Simulation summary

With PET-MAD-S 1.6 (machine-learned potential), we obtain for Ag3 Br1 F4 Na2 [Cm] (remark: doubtful: the cell and its end members may not have kept one structure) an energy of mixing ΔE_mix (reference states: Ag5F4Br and Na5F4Br, both in space group I4/m) of 7.332 meV per atom.